DFT results

Calculations on intermetallic MnPd₁₄Ga [P4/mmm] with PBEsol yield a D(E) averaged from about 0.4 eV below to about 0.4 eV above E_F of 1.208 states/eV per atom, a spin polarization around the Fermi energy of 3.85 % and a maximum local spin moment of 3.907 μ_B.
With BEEF-vdW, we obtain for an In-on-Mo substitution (3-fold site) in MoHfCN [P31m] (1 in 9) a D(E) averaged from about 0.4 eV below to about 0.4 eV above E_F of 0.333 states/eV per atom.
Calculations on intermetallic ScHfPt₆ [P4/mmm] with HSE06 yield a D(E) averaged from about 0.4 eV below to about 0.4 eV above E_F of 0.350 states/eV per atom.
With r2SCAN+SOC, we obtain for an O-on-N substitution (next to 6 Ta) in Nb₂Ta₂CN₃ [P3̄m1] (16.7% O) a D(E) averaged from about 0.4 eV below to about 0.4 eV above E_F of 0.373 states/eV per atom.
With r2SCAN, we obtain for intermetallic Mg₄MnNi₇ [C222₁] (middle pair) a D(E) averaged from about 0.4 eV below to about 0.4 eV above E_F of 0.793 states/eV per atom, a maximum local spin moment of 3.547 μ_B and a pairwise interaction energy ΔE_int (positive = repulsive) of 0.057 eV.
Calculations on intermetallic CrFe₄Ir [F4̄3m] with AM05 (remark: doubtful) yield a D(E) averaged from about 0.4 eV below to about 0.4 eV above E_F of 0.979 states/eV per atom, a spin polarization around the Fermi energy of -5.67 % and a maximum local spin moment of 2.716 μ_B.
With PBEsol, we obtain for a P-on-C substitution (site 1 of 2) in GeSiC [Cm] (1 in 12) a D(E) averaged from about 0.4 eV below to about 0.4 eV above E_F of 0.165 states/eV per atom.
Calculations on intermetallic CaAg₂Sn [Pmmn] with PBEsol yield a D(E) averaged from about 0.4 eV below to about 0.4 eV above E_F of 0.245 states/eV per atom.
With r2SCAN+rVV10, we obtain for a Co-on-Si substitution in epsilon-FeSi-type nickel monosilicide (1 in 16) a D(E) averaged from about 0.4 eV below to about 0.4 eV above E_F of 0.326 states/eV per atom.
With PBEsol, we obtain for a neutral Pd vacancy in lanthanum palladium nickel antimonide LaPdNiSb₂ [P4/nmm] (30-atom cell) a D(E) averaged from about 0.4 eV below to about 0.4 eV above E_F of 0.449 states/eV per atom.
With r2SCAN+SOC, we obtain for a neutral Ga vacancy (next to 8 Ga and 4 Sc) in ScHfGa6 [P4/mmm] (32-atom cell) a D(E) averaged from about 0.4 eV below to about 0.4 eV above E_F of 0.316 states/eV per atom.
With vdW-DF2, we obtain for intermetallic Ba₆PtAu₂Zn [R3] a D(E) averaged from about 0.4 eV below to about 0.4 eV above E_F of 0.806 states/eV per atom.
With HSE06, we obtain for a neutral Ru vacancy (site 2 of 2) in Ti5Ru4Ga [P4/mmm] (40-atom cell) a D(E) averaged from about 0.4 eV below to about 0.4 eV above E_F of 0.311 states/eV per atom.
With HSE06, we obtain for intermetallic Ni₄AuGa₃ [P4/mmm] a D(E) averaged from about 0.4 eV below to about 0.4 eV above E_F of 0.358 states/eV per atom.
With OFR2, we obtain for intermetallic FeCoSn₂ [P4/mmm] a D(E) averaged from about 0.4 eV below to about 0.4 eV above E_F of 0.710 states/eV per atom, a spin polarization around the Fermi energy of -14.52 % and a maximum local spin moment of 1.269 μ_B.
Calculations on Ca3LaPt8 [Cm] with r2SCAN+SOC yield a D(E) averaged from about 0.4 eV below to about 0.4 eV above E_F of 0.566 states/eV per atom.
Calculations on neutral In on the Ca site (14-fold site) in intermetallic Ca₅InGa₂ [Fmmm] (32-atom cell) with r2SCAN+SOC yield a D(E) averaged from about 0.4 eV below to about 0.4 eV above E_F of 0.658 states/eV per atom.
With TM, we obtain for intermetallic Ni₂CuAl₃ [P2₁/m] a D(E) averaged from about 0.4 eV below to about 0.4 eV above E_F of 0.300 states/eV per atom.
With OFR2, we obtain for intermetallic SrCaIr₃Rh [R3m] a D(E) averaged from about 0.4 eV below to about 0.4 eV above E_F of 0.975 states/eV per atom and an energy of mixing ΔE_mix (reference states: Sr₂Ir₃Rh and Ca₂Ir₃Rh, both in space group R3̄m) of 11.42 meV per atom.
Calculations on a neutral Sn vacancy (site 1 of 3) in intermetallic Ca₂RhIr₃Sn₄ [P4̄m2] (30-atom cell) with r2SCAN yield a D(E) averaged from about 0.4 eV below to about 0.4 eV above E_F of 0.459 states/eV per atom.
With HSEsol, we obtain for a neutral Ni vacancy (next to 8 Al, 4 Ni and 2 Ru) in intermetallic Ti₂Ru₃Ni₂Al₃ [P4mm] (40-atom cell) a D(E) averaged from about 0.4 eV below to about 0.4 eV above E_F of 0.257 states/eV per atom.
Calculations on a neutral Ti vacancy (next to 2 C and 4 N) in NbTi₃C₂N₂ [Cmmm] (32-atom cell) with HSE06 yield a D(E) averaged from about 0.4 eV below to about 0.4 eV above E_F of 0.230 states/eV per atom.
With optB88-vdW, we obtain for a Cd-on-Cu substitution in Cu3Au-type Cu₃Pt (1 in 24) a D(E) averaged from about 0.4 eV below to about 0.4 eV above E_F of 0.457 states/eV per atom.
With AM05, we obtain for the calcium iridium germanide CaIr₂Ge₂ [I4/mmm] a D(E) averaged from about 0.4 eV below to about 0.4 eV above E_F of 0.304 states/eV per atom.
Calculations on a neutral N vacancy in zirconium nitride Zr₃N [R3̄c] (32-atom cell) with PBEsol yield a D(E) averaged from about 0.4 eV below to about 0.4 eV above E_F of 0.817 states/eV per atom.
Calculations on a Sb-on-Te substitution (site 2 of 3) in Hf₂STe₃ [Pm] (1 in 12) with HSE06+D3(BJ) yield a D(E) averaged from about 0.4 eV below to about 0.4 eV above E_F of 0.192 states/eV per atom.
With vdW-DF2, we obtain for intermetallic HfPt₇ [Fmmm] a D(E) averaged from about 0.4 eV below to about 0.4 eV above E_F of 0.824 states/eV per atom.
Calculations on a neutral Si vacancy in lanthanum aluminum silicide LaAl₂Si₂ [P3̄m1] (45-atom cell) with r2SCAN+SOC yield a D(E) averaged from about 0.4 eV below to about 0.4 eV above E_F of 0.370 states/eV per atom.
Calculations on the strontium tantalum titanium oxide Sr₃TaTi₂O₉ [P3̄m1] with PBEsol yield a D(E) averaged from about 0.4 eV below to about 0.4 eV above E_F of 0.192 states/eV per atom.
Calculations on CuSbTe [P2₁3] with PBEsol yield a D(E) averaged from about 0.4 eV below to about 0.4 eV above E_F of 0.459 states/eV per atom.
Calculations on a F-on-N substitution in molybdenum mononitride [Pm3̄m] (1 in 12) with HISS yield a D(E) averaged from about 0.4 eV below to about 0.4 eV above E_F of 0.277 states/eV per atom.
Calculations on a neutral O vacancy (next to 3 Co and 1 Ni) in nickel cobalt oxide [Imma] (28-atom cell) with PBEsol (remark: doubtful) yield a D(E) averaged from about 0.4 eV below to about 0.4 eV above E_F of 0.580 states/eV per atom, a spin polarization around the Fermi energy of -59.42 %, a total magnetic moment per cell of 8 μ_B and a maximum local spin moment of 2.239 μ_B.